Calculated properties

[ωB97M-V//ωB97X-D3(BJ)] gas-phase ion-pair formation e⁻ + SnH3(OiPr) → SnH2(OiPr)⁺ + H⁻ + e⁻ (remark: not checked against measurements): thermochemical threshold E_th(0 K) = 9.48 eV
[r²SCAN+rVV10 on r²SCAN geometries] an extra Cu atom in amorphous Si3N4, charge -1, Fermi level at mid-gap, mean over cells' lowest sites (remark: not checked against measurements; a learned potential made the glass; the guest binds to a flaw of the glass in some cells): heat of solution relative to bulk Cu = 1.49 eV, solution energy referenced to the isolated Cu atom = -2.64 eV
[PBE0-D3(BJ)/SMD//B3LYP-D4 with 12 explicit outer waters] the aqueous half-reaction [MoO(OH)3(H2O)] + H2O + e⁻ ⇌ [Mo(OH)5(H2O)]⁻ (remark: the method's mean absolute error on like measurements is 0.19 V): standard electrode potential vs SHE = -0.78 V
[rev-vdW-DF2//r²SCAN+rVV10] benzene adsorbed on hydroxylated anatase TiO2(001), with 4.7 terminal OH per nm², 0.78 intact molecules per nm² (remark: not checked against measurements; the real surface's reconstruction is left out): adsorbate binding energy E_b (more negative = stronger binding) = -0.47 eV
[ωB97M-V//r²SCAN+rVV10] methylated amorphous SiO2 (a model of SiOCH), with 2.8 Si-CH3 and 1.4 OH per nm², reaction O-H* + Ru(cymene)(chd) → O-Ru(chd)(cymene·H)* (Ru(cymene)(chd) = (1,3-cyclohexadiene)(p-cymene)ruthenium), 1.45 nm² cell (remark: r2SCAN+rVV10 missed its lab check on barriers; a lower path may exist; one patch of a glass that a learned potential made; the slab may have a lower form): activation energy from the adsorbed state = 2.11 eV, ΔE_TS (vs. separated reactants) = 1.03 eV
[hybrid DFT (HSE06)] N dangling bond (backed by two Ga and one Al) near the interface of Si₃N₄ on the polar faces of Al₀.₂₅Ga₀.₇₅N, 1.0 Å into the Al0.25Ga0.75N from interface 2, the N face, (000-1), of Al0.25Ga0.75N against Si3N4, total charge 0, reaction: N• + H2 → N-H + H (remark: one path at one site in one model; the dangling bond's spin starts on another atom; the bonds that change differ from those named; the released atom ends up bonded, not free; an end point may not be fully relaxed; the path dips below its start; not checked against measurements): ΔE_IS vs. DB⁰ + H₂(g) = 0.53 eV
[transition-state theory on optB88-vdW//r²SCAN+rVV10] amorphous Al2O3 with 7.2 OH per nm², reaction OH* + EtOH → OEt* + H2O (EtOH = ethanol), 1.11 nm² cell, gas at 10 Pa (remark: not checked against measurements; one patch of a glass that a learned potential made; the slab has a lower form): activation energy from the local Arrhenius slope for gaseous product desorption at 250 °C = 0.34 eV, log10 of the desorption rate constant of the gaseous product in s⁻¹ at 250 °C = 13.0
[DFT (r2SCAN)] Al on a Sc site at the Σ3 (112)[11̄0] symmetric tilt grain boundary of L1_2-ordered Al₃Sc, substituting on the most open Sc site, one antisite atom per 1.64 nm² (remark: not checked against measurements): segregation energy relative to a substitutional site in bulk Al₃Sc (negative = favorable segregation) = -1.72 eV
[DD-PBE0] doubly H-occupied O vacancy in amorphous gallium zinc oxide (Ga/Zn = 2/1) (remark: a learned potential made the glass; not checked against measurements): spread (1σ) over sites in the smallest single-hop diffusion barrier of H among the cations, charge state 0 = 0.33 eV, H₂ formation barrier standard deviation over sites (lowest single hop from two metal-bound H, defect charge 0) = 0.30 eV, standard deviation over sites of the lowest single-jump migration barrier (two metal–H to one metal–H plus OH, charge 0) = 0.41 eV
[ωB97M-V//ωB97X-D3(BJ)] CO neutral loss (Rh(CO)(PF₃)⁻ → Rh(PF₃)⁻, gas phase) (remark: not checked against measurements): dissociation energy (T = 0 K) = 2.21 eV
[LAK + Boltzmann transport with a constant mean free path] InNi₂Sc (Fm3̄m, #225), r2SCAN-relaxed structure (remark: the same calculation in r2SCAN missed its lab check): weak-field ordinary Hall coefficient at 295 K = 1.13 ×10⁻¹⁰ m³/C
[RPBE//rev-vdW-DF2] loss of one H atom from adsorbed CH₂C to the Rh(111) surface, leaving CHC* and H*, at a CO precoverage of 6.0 per nm², supercell area of 1.01 nm²: energy barrier for the surface reaction from the adsorbed initial state = 1.43 eV, reverse reaction barrier with respect to separately adsorbed products = 0.83 eV, transition-state destabilization relative to the clean surface, both energies referenced to the gas (positive = less stable) = 0.21 eV
[DD-PBE0 + transition-state theory with r²SCAN prefactors] V_O defect in amorphous In-Ga-Zn oxide, In/Ga/Zn = 2/1/3, sample #1, 162 atoms (remark: a learned potential made the glass; not checked against measurements; corrected for the glass's own relaxation): diffusion activation energy of the defect (charge state +2, 100–400 °C) = 1.77 eV, log10 of the frequency factor D_0 for diffusion in cm²/s, charge +2, 100–400 °C = -1.7
[r²SCAN + Boltzmann transport with a constant mean free path] AlAu₂Zr₃ (Fd3̄m, #227), r2SCAN-relaxed structure (remark: this method missed its lab check; the bands' parts of the mean Hall coefficient nearly cancel, so unequal scattering could change even its sign): apparent carrier concentration from the magnitude of the mean Hall coefficient at 295 K = 1.18 ×10²² cm⁻³, Hall mobility per nm of mean free path at 295 K = 1.77 cm² V⁻¹ s⁻¹
[r²SCAN-D4/SMD//B3LYP-D4] the aqueous oxidation of the Ge-Ge bond of GeH2(GeH3)-GeH3 (a cluster model of germanium) by HO2⁻, 3 further explicit waters, etchant at 1 mol/L, one-step oxidation (remark: this method missed its lab check; the change with temperature is unreliable; ωB97M-V's barriers for Ge and SiGe are far above those from measured etch rates): log10 of the Eyring rate constant per bond (s⁻¹) at 80 °C and 1 M etchant = -0.4
[CCSD(T)//ωB97X-D3(BJ)] dissociative electron attachment to gas-phase MoO₂(NH₂)₂ yielding MoO(NH₂)₂⁻ + O (remark: not checked against measurements; some of this molecule's thresholds have a large triples correction): thermochemical threshold E_th(0 K) = 5.78 eV
[DFT (r2SCAN)] a-In–Ga–Zn–O with cation ratio In:Ga:Zn = 1:3:6, Zn atom (bonded to 4 O; 3.72 Å from the defect) at interstitial H (charge -1; as H on metal; nearest metals Ga at 1.6 Å, Zn at 2.1 Å, In at 2.7 Å, Zn at 3.2 Å and Ga at 3.3 Å) (remark: not checked against measurements; a learned potential made the glass; usually not the lowest form at this charge; includes a lasting rearrangement of the glass; without the cell's charged background, about 0.2 eV higher per unit of positive charge; with the core hole its sign may differ): Zn 1s XPS binding energy shift (initial-state approximation) referenced to the mean of all Zn sites in the defect-free film = -0.04 eV, defect-induced initial-state shift in the Zn 1s binding energy of the same atom = 0.05 eV
[optB88-vdW//rev-vdW-DF2] Al/Co-terminated CoAl(110) with adsorbed CH₃F (remark: the same calculation in rev-vdW-DF2 missed its lab check on binding energies): ΔG_ads (harmonic approximation, 200 °C, 10 Pa) = 0.72 eV, ΔG_ads (harmonic approximation, 300 °C, 10 Pa) = 0.91 eV, ΔG_ads (harmonic approximation, 400 °C, 10 Pa) = 1.10 eV
[LAK on r²SCAN geometries] a-In–Ga–Zn–O with cation ratio In:Ga:Zn = 3:1:2, O atom (bonded to 2 In and 2 Zn; 3.94 Å from the defect) at interstitial H (charge -1; as H on metal; nearest metals Ga at 1.6 Å, Zn at 2.1 Å, In at 3.1 Å, Zn at 3.2 Å and In at 3.3 Å) (remark: such values missed their lab check; a learned potential made the glass; usually not the lowest form at this charge; includes a lasting rearrangement of the glass): ¹⁷O C_Q = 0.72 MHz
[a collision-limit estimate on CCSD(T)//PBE0-D3(BJ)] gas-phase reaction [Li(OiPr)]2 → 2 Li(OiPr) (remark: not checked against measurements): log10 of the upper-bound first-order rate constant (s⁻¹) in the high-pressure limit at 200 °C = -7.6, log10 of the upper-bound first-order rate constant (s⁻¹) in the high-pressure limit at 300 °C = -2.9, log10 of the upper-bound first-order rate constant (s⁻¹) in the high-pressure limit at 400 °C = 0.4
[r²SCAN + spin-orbit coupling] Ta₂Se₃ (P2₁/m, #11), after r2SCAN structural relaxation, unit cell with b < a < c: v_F (Fermi-surface average) = 2.75 ×10⁵ m/s
[DD-RSH-CAM] 2H-molybdenum diselenide, arsenic at an interstitial site (Asᵢ) (remark: a lower state may be missing; a further charge may be stable; this method missed its lab check): lower limit of the stable charge states = -1 e
[HSE06 on r²SCAN geometries] amorphous InGaZnO₄ with a low mass density of 5.24 g cm⁻³, In atom (neighbours O at 2.14, 2.15, 2.18, 2.33 and 2.54 Å; nearest metal Zn at 2.99 Å; 2.01 Å from the defect) with the most spin in its sphere at an O vacancy (charge +1; the missing O was bonded to 2 In and 1 Zn; nearest metals In at 2.0 Å, In at 2.0 Å, Zn at 2.2 Å, Zn at 3.1 Å and Ga at 3.1 Å) (remark: a learned potential made the glass; this form is never the stable one in HSE06): s-channel spin population in the atom's projector augmented-wave sphere = 0.119 electrons, atomic p spin population (PAW sphere) = 0.057 electrons, d component of the site-projected spin magnetisation (PAW sphere) = 0.008 electrons
[r²SCAN + T-matrix and Boltzmann transport] corundum-type gallium oxide, tantalum on the gallium site (Ta_{Ga}), q = +2, defect density 1×10²⁰ cm⁻³, without phonon-carrier scattering (remark: this method missed its lab check on dopants that give free carriers; the defect's scattering is probably a little low): mean phonon scattering rate at 1.5 THz due solely to defect-induced IFC changes = 1.2 ns⁻¹, mean phonon scattering rate at 2 THz due solely to defect-induced IFC changes = 5.0 ns⁻¹, mean phonon scattering rate at 3 THz due solely to defect-induced IFC changes = 54 ns⁻¹, mean phonon scattering rate at 4 THz due solely to defect-induced IFC changes = 89 ns⁻¹, mean phonon scattering rate at 6 THz due solely to defect-induced IFC changes = 66 ns⁻¹, mean phonon scattering rate at 8 THz due solely to defect-induced IFC changes = 130 ns⁻¹
[RPBE//rev-vdW-DF2] surface reaction HCOOH_ads → HCO_ads + OH_ads over Ru(0001) (remark: not checked against measurements): reaction energy E_rxn, non-interacting separate adsorbates = -0.05 eV
[hybrid DFT (HSE06)] tetragonal PbTiO3 (P4mm), Sn on Ti's site (remark: a further charge may be stable): only thermodynamically stable charge state = 0.00 e
[DFT (r2SCAN)] Si3N4 (P63/m), β-Si3N4-type structure, in biaxial tension in (11-20), equal strains in the plane, free along its normal (remark: not checked against measurements; in r2SCAN an instability sets in before the peak): ideal strength normalized by the biaxial modulus = 0.105
[r²SCAN on r²SCAN+rVV10 geometries] sp²-bonded a-BN, one Xe atom, guest in the most stable position of one cell, its centre 2.82 Å from the nearest atom of the empty glass, nearest guest–host pair Xe–N at 3.09 Å (remark: not checked against measurements; the glass is a bond-switching model): binding energy of the dissolved species in the host (free gas as zero, negative if bound) = 0.84 eV
[DFT (r2SCAN)] nickel monoaluminide (NiAl) (Pm3̄m, #221), vacancy-mediated migration of germanium, occupying the Ni lattice site, associated with a missing Ni atom: Bader charge on Ge at the saddle point = -0.62 e, Ge magnetic moment at the saddle point = 0.0 μ_B, relaxation volume at the saddle point = 12.1 Å³, minimum Ge-Ni distance at the transition state = 2.14 Å, minimum Ge-Al distance at the transition state = 2.54 Å
[r²SCAN-D4//ωB97X-D3(BJ)] gas-phase reaction e + WOS₂ → WOS + S⁺ + 2e (remark: not checked against measurements; a ground state's spin is unsure): thermochemical threshold E_th(0 K) = 15.17 eV
[r²SCAN with HSE06 band edges] MgAl2O4 spinel (Fd-3m), Mo on Al's site (remark: less sure for a partly filled d or f shell; an unsure finite-size correction; the host's gap may be too narrow): (+2/+3) thermodynamic transition level above the valence band edge = 1.28 eV, (+2/+3) thermodynamic transition level below the conduction band edge = 5.90 eV
[LAK + Boltzmann transport with a constant relaxation time] CuBe2 (Fd-3m), r2SCAN structure (remark: the same calculation in r2SCAN missed its lab check on Hall coefficients for a constant mean free path; the mean Hall coefficient's sign depends on the scattering that is assumed): weak-field ordinary Hall coefficient at 295 K = -0.252 ×10⁻¹⁰ m³/C